Computed values

Compound	Case	Functional	Remark	Energy above the wurtzite phase [meV per formula unit]
layered hexagonal (held flat) ZnO with Cd on 33.3% of the cation sites	stress-free, one quasi-random Zn32Cd16O48 cell	HSE06 on r2SCAN+rVV10 geometries	not checked against measurements	113.9